Pd8AsS2 (C2/m) was studied in r2SCAN meta-GGA, where its average volume of palladium atoms by Bader partitioning equals 15.6 Å^3, its average volume of arsenic atoms by Bader partitioning equals 14.5 Å^3 and its average volume of sulfur atoms by Bader partitioning equals 14.2 Å^3.

Within r2SCAN+rVV10, the rubidium potassium bismuth selenide RbK2BiSe3 (P213) is found to have an average volume of rubidium atoms by Bader partitioning of 29.1 Å^3, an average volume of potassium atoms by Bader partitioning of 21.8 Å^3, an average volume of bismuth atoms by Bader partitioning of 33.6 Å^3 and an average volume of selenium atoms by Bader partitioning of 43.6 Å^3.